HSE06 on r²SCAN geometries run on amorphous ternary oxide containing gallium and zinc in a mole ratio of 5 to 1, Ga atom (neighbours O at 1.80, 1.81 and 1.86 Å; nearest metal Ga at 2.62 Å; 1.92 Å from the defect) with the most spin in its sphere at an O vacancy holding one H (charge 0; as H on metal; the missing O was bonded to 2 Ga and 1 Zn; nearest metals Ga at 1.6 Å, Ga at 1.9 Å, Zn at 2.3 Å, Ga at 3.0 Å and Ga at 3.3 Å) (remark: a learned potential made the glass; this form is never the stable one in HSE06) finished: integrated s spin density within the atom's PAW sphere = 0.075 electrons, atomic p spin population (PAW sphere) = 0.104 electrons, d contribution to the atomic spin moment inside the PAW sphere = 0.015 electrons